Calculated properties

(0001)-oriented wurtzite Al$_{0.67}$Sc$_{0.33}$N between shorted (111)-oriented platinum electrodes, 8 cation planes thick, ordered alloy with zigzag chains of the rarer cation, fcc Pt strained to fit the film, abrupt single-domain model, with 1/3 N removed and 1/3 O added for each outermost cation at its top interface, polarized away from the top interface by RPBE on r2SCAN+rVV10 geometries (remark: not checked against measurements) -> n-type Schottky barrier shift at the top interface with respect to the stoichiometric case 0.15 eV
(0001)-oriented wurtzite Al$_{0.67}$Sc$_{0.33}$N between shorted (111)-oriented aluminum electrodes, 8 cation planes thick, ordered alloy with zigzag chains of the rarer cation, fcc Al strained to fit the film, abrupt single-domain model, with 1/3 F added for each outermost cation at its top interface, polarized away from the top interface by r2SCAN+rVV10 (remark: not checked against measurements; an electrode reconstructed; an electrode reconstructed in the reference capacitor) -> n-type Schottky barrier shift at the top interface with respect to the stoichiometric case 0.73 eV
short-circuited Mo(110)/Pca2_1-Hf$_{0.5}$Zr$_{0.5}$O$_2$(001)/Mo(110) heterostructure, 8 cation planes, ordered cation sublattice, film's in-plane lattice imposed on bcc Mo, abrupt monodomain model, top interface with Y on all outermost cation sites and a deficit of 1/2 O per such site, P (from cubic fluorite) pointing toward the bottom interface by LDA on r2SCAN+rVV10 geometries (remark: not checked against measurements) -> n-type Schottky barrier shift at the top interface with respect to the stoichiometric case 1.30 eV
a shorted capacitor of polar (Pca21) Hf0.5Zr0.5O2 (111) between Ru(0001) electrodes, 6 cation planes thick, ordered alloy, hcp Ru strained to fit the film, abrupt single-domain model, polarization counted from cubic fluorite, with 1/2 O removed and 1/2 F added for each outermost cation at its top interface, polarized toward the top interface by LDA on r2SCAN+rVV10 geometries (remark: not checked against measurements) -> n-type Schottky barrier shift at the top interface with respect to the stoichiometric case -0.13 eV
short-circuited Pt/PbTiO$_3$/Pt heterostructure (tetragonal P4mm film, all layers (001)-oriented), 17 cation planes thick, ending in TiO2, fcc Pt strained to fit the film, abrupt single-domain model, with Sn in place of all the outermost cations at its top interface, polarized toward the top interface by RPBE on r2SCAN+rVV10 geometries (remark: not checked against measurements; carriers spilled into the film in r2SCAN+rVV10, so barriers and fields reflect a pinned band edge, not the interface) -> n-type Schottky barrier shift at the top interface with respect to the stoichiometric case 2.02 eV
a shorted capacitor of wurtzite Al0.67Sc0.33N (0001) between Ti-ended TiN(111) electrodes, 8 cation planes thick, ordered alloy with zigzag chains of the rarer cation, rock-salt TiN strained to fit the film, abrupt single-domain model, with 1/3 N removed for each outermost cation at its top interface, polarized toward the top interface by TASK on r2SCAN+rVV10 geometries (remark: not checked against measurements; the electrode is strained by up to 5.6%) -> n-type Schottky barrier shift at the top interface with respect to the stoichiometric case -1.25 eV
short-circuited thin-film capacitor of (001)-oriented P4mm BaTiO$_3$ contacted by the RuO$_2$ planes of two SrRuO$_3$(001) electrodes, 17 cation planes thick, ending in BaO, cubic perovskite SrRuO3 strained to fit the film, abrupt single-domain model, with Ca in place of all the outermost cations at its top interface, polarized toward the top interface by RPBE on r2SCAN+rVV10 geometries (remark: not checked against measurements; sensitive to spin; a band edge may be pinned at the Fermi level; sensitive to spin in the reference capacitor) -> n-type Schottky barrier shift at the top interface with respect to the stoichiometric case 0.05 eV